Simulation summary

Ni2GeSi in P21/m by GGA-PBE -> formation energy -0.36 eV per atom
paraelectric LiNbO3 in R-3c, #167 by HSE06@PBE -> theoretical band gap 4.54 eV; vs experimental value: LiNbO3 (R3c): band gap 4.0 eV (approximate)